First-principles data

Crystal  Space group  System  Functional  Remark  Result
V5Cr3  P4/mmm  -  rSCAN  doubtful: it includes the strain energy of another functional's geometry  formation energy from the elements 0.02 eV atom⁻¹
orthorhombic KNaTa2O6  Amm2  at 7.5 GPa  PET-OMat-S (machine-learned potential)  -  average volume per atom 12.4 Å³/atom
rhombohedral LiNbN2  R-3m  -  DFT (PBEsol)  doubtful  hole effective mass (harmonic mean over directions) 0.319 m0
monoclinic Se2S  P21  -2.4% equibiaxial strain in (001)  HSE06+D3  -  calculated smallest direct gap 2.492 eV; hole effective mass (harmonic mean over directions) 1.140 m0; strain-induced change in total energy 1.564 meV atom⁻¹; average in-plane normal stress (+ tensile, − compressive) -0.325 GPa
Cd3Sn2Se2Te3  C2/m  -0.75% biaxial strain in the (001) plane  r2SCAN meta-GGA  -  first-shell Cd bond distance (max.) 3.092 Å; (001) out-of-plane strain 0.756 %
NbSe  Cmcm  on the lattice of VSe  DFT (PBEsol)  -  electronic DOS in a window of about ±0.4 eV centered on the Fermi energy 0.862 states/eV per atom
monoclinic C4H7BrAtNS2  Cc  -  r²SCAN+SOC  -  calculated energy band gap 2.44 eV
HgCd4SeTe4  Cm  at 4.5 GPa  Stillinger-Weber (force field)  -  average volume per atom 29.8 Å³/atom
rhombohedral LiScSeTe  R3m  -  revM06  -  average volume per atom 29.2 Å³/atom
rhombohedral In2MoWN6  R3  -  DFT (PBEsol)  -  elastic stiffness c13 106.5 GPa; elastic stiffness c33 220.3 GPa; elastic stiffness c44 50.25 GPa; median of the energy distribution of optical transitions 3.532 eV; Poisson's ratio (Hill) 0.329; polycrystalline longitudinal sound velocity 5.693 km/s
monoclinic Pd3Se4  C2/m  uniaxial [100] strain of -1.5%, laterally clamped  WC  -  electronic DOS in a window of about ±0.2 eV centered on the Fermi energy 0.459 states/eV per atom
tetragonal PuPd2Si2  I4/mmm  -  DFT-LDA  -  net magnetic moment μ 0.00 μB per atom
hexagonal Ta2Nb2MoP5  P-6m2  ε_[11-20] = -0.75%, uniaxial  DFT (PBEsol)  -  average volume per atom 15.2 Å³/atom
cubic Rb2SiH6  Fm-3m  -1% equibiaxial strain in (111)  r2SCAN meta-GGA  -  calculated energy band gap 2.61 eV
monoclinic Li2CdTe2  P21/m  -  r2SCAN meta-GGA  -  d_min(Te–first shell) 2.778 Å; first-shell Te bond distance (max.) 3.557 Å
monoclinic In2Ga2P3As  Pm  +0.75% equibiaxial strain in (001)  DFT (PBEsol)  -  strain-induced change in total energy 1.090 meV atom⁻¹; average in-plane normal stress (+ tensile, − compressive) 1.047 GPa